Computed values

With HSE06, we obtain for the (110) surface of Ta3MoN4 (P2/m) (7.5 Å film) a theoretical band-gap energy of 0.00 eV.
With PET-MAD-S 1.6 (machine-learned potential), we obtain for a neutral Mg vacancy in SrMg4Pd2 (P42/mnm) (28-atom cell, from the pure elements) a defect formation enthalpy ΔHf of 1.37 eV.